First-principles data

compound	system	functional	remark	ground-state partial charge on Ru from Bader analysis [e]	Q_Bader of Ru (final state, incl. core-hole charge) [e]
Ru(0001)-p(2×2)-O (θ = 1/4, hcp sites)	surface Ru atom (bonded to H and 9 Ru; 1.2 Å below the adsorbate-free surface's top heavy atom; one of 2 alike) beside intact adsorbed trisilylamine, areal coverage of 0.99 per square nanometer	r²SCAN on r²SCAN+rVV10 geometries	at best metastable, as a reacted form is lower	0.01	-0.28